{"formula": "WAg12", "sg": "Im-3", "xc": "HSE06 hybrid DFT", "mean density of states in a window of roughly ±0.4 eV centred on EF [states/eV per atom]": 0.382}